crystal, space group, theory, calculated least direct gap [eV], calculated band gap with spin-orbit coupling [eV], calculated least direct gap with spin-orbit coupling [eV]
FrY3F10, Fm-3m, hybrid DFT (HSE06), 9.21, 8.43, 8.50
BiPaTe4, P2/m, hybrid DFT (HSE06), 1.59, 1.20, 1.27